DFT results

[MACE-MPA-0 (machine-learned potential)] Fe1 I1 P1 [#31], neutral Fe vacancy defect, 24-site supercell, all Δμ = 0 relative to the elemental phases (remark: doubtful: it relaxed to a cell whose proportions differ from the given one's by over 8%): formation energy = 0.4 eV
[DFT (LDA)] Al2 N1 P1 [#156], (11-20) facet, 3.4-Å-thick slab: surface energy = 0.6 J/m2
[DFT-PBE] orthorhombic zinc germanium nitride [#33], (100) facet, 5.4-Å-thick slab: ionization potential = 5.7 eV
[revPBE] O9 Re1 W2 [#164], Ta substitutional on W, Ta doping level: 25%: density of states within about 0.4 eV of the Fermi level = 0.114 states/eV per atom
[DFT-r2SCAN] Al3 C3 In1 [#187], neutral C vacancy defect (4-fold site), 28-atom supercell: mean outward shift of the defect site's first shell of neighbours = 0.157 Å, largest shift of a host atom = 0.281 Å
[DFT-PBEsol] Zn5SeTe4 [I-4], (100) surface, 4.7 Å film: mean distance to the nearest neighbour = 2.495 Å, distance between the film's outermost nuclei = 3.985 Å, shortest distance between two atoms = 2.413 Å
[DFT-PBEsol] palladosilicide (palladium silicide), (10-10) facet, 16.8-Å-thick slab: density of states within about 0.2 eV of the Fermi level = 0.226 states/eV per atom
[DFT (LDA)] Al3 As3 Ga1 P1 [#160], neutral As vacancy defect (site 2 of 3), 32-site supercell, all Δμ = 0 relative to the elemental phases (remark: doubtful: it includes the strain energy of another functional's geometry): formation energy = 4.2 eV
[DFT-PBE] Ge1 Si1 W1 [#12], (001) facet, 18.3-Å-thick slab: mean distance to the nearest neighbour = 2.619 Å, distance between the film's outermost nuclei = 17.20 Å, shortest distance between two atoms = 2.545 Å
[DFT-r2SCAN] Al3 As5 Ga2 [#8], (11-20) facet, 8.0-Å-thick slab: mean distance to the nearest neighbour = 2.432 Å, distance between the film's outermost nuclei = 6.515 Å, shortest distance between two atoms = 2.419 Å
[PBE+D3(BJ)] vanadium disulfide [#194]: density of states within about 0.4 eV of the Fermi level = 0.501 states/eV per atom, spin polarisation near the Fermi level = -14.81 %, largest spin moment on one atom = 0.703 μB
[DFT-PBEsol] indium zinc sulfide [#141], neutral antisite Zn on the In sublattice, 28-atom supercell (remark: doubtful: the moment doesn't fit the electron count, so bands are partly filled on this k-mesh): theoretical widest gap near the Fermi level = 1.193 eV, theoretical gap between filled and empty levels = 0.000 eV [experiment: undoped ZnIn2S4 (phase not stated): optical gap 2.43 eV (powder, direct, hydrothermal microspheres, UV-Vis DRS Tauc plot)]
[DFT-r2SCAN] zinc blende SiGe [#216], (110) facet, slab thickness 15.7 Å, H-passivated: theoretical smallest direct gap = 1.101 eV
[DFT-PBEsol] Cr1 Ni3 [#187], (11-20) facet, 6.2-Å-thick slab (remark: doubtful): magnetic moment = 0.3 μB/atom
[DFT-r2SCAN] Mo4 S3 Se5, two-dimensional crystal (remark: doubtful): electron affinity = 3.8 eV
[DFT-r2SCAN] fergusonite YNbO4 [C2/c]: shear modulus (Hill average) = 63.46 GPa, Young's modulus (Hill average) = 166.9 GPa, Poisson's ratio (Hill average) = 0.315, longitudinal speed of sound in a polycrystal = 6.523 km/s, transverse speed of sound in a polycrystal = 3.388 km/s, elastic Debye temperature = 489.0 K
[DFT-PBE] A15 Nb3Si [Pm-3n]: longitudinal speed of sound in a polycrystal = 6.086 km/s, transverse speed of sound in a polycrystal = 3.166 km/s, elastic Debye temperature = 412.8 K [experiment: Debye temperature 310 K (A15)]
[PBE+D3(BJ)] Se3 Te5 W4 [#6], Sb substitutional on Te (site 4 of 5), Sb doping level: 20%: density of states within about 0.4 eV of the Fermi level = 0.385 states/eV per atom
[rigid-ion Morse (force field)] scandium zirconate [#148]: bulk modulus = 229 GPa
[AM05] PdNiSi2 [Pmc21], (010) surface, 11.9 Å film: density of states within about 0.2 eV of the Fermi level = 0.462 states/eV per atom
[DFT-HSE06] MgTe3 [P-421m]: theoretical band gap = 1.0 eV
[PBE0@PBE] alpha-sodium disulfide, (10-10) facet, 17.6-Å-thick slab: electron affinity = 2.5 eV
[DFT (LDA)] Al1 Ga1 O3 [#148], (0001) facet, 17.7-Å-thick slab (remark: doubtful: it includes the strain energy of another functional's geometry): surface energy = 1.3 J/m2
[DFT (LDA)] HfSn2GeO8 [Cmm2], neutral Sn vacancy (site 2 of 2), 24-atom cell: net spin moment of the cell = 3.927 μB, largest spin moment on one atom = 0.564 μB